{"formula": "h-boron nitride", "case": "biaxially strained by -2% in the (0001) plane", "xc": "rev-vdW-DF2", "electron band mass [m_e]": 0.52}
{"formula": "ordered Sb2S1.5Se1.5", "sg": "Pmc21", "case": "under uniaxial strain of +3.6% in the [001] direction, other dimensions fixed", "xc": "PBEsol+D3", "electron band mass [m_e]": 0.36}
{"formula": "Ga2Al2PAs3", "sg": "P-4m2", "case": "+1% biaxial strain in the (001) plane", "xc": "r²SCAN+D3(BJ)-ATM", "electron band mass [m_e]": 0.20}
{"formula": "ordered Ge0.5Si0.5O2", "sg": "P21", "case": "biaxially strained by +1.5% in the (001) plane", "xc": "GGA-PBE", "electron band mass [m_e]": 0.58}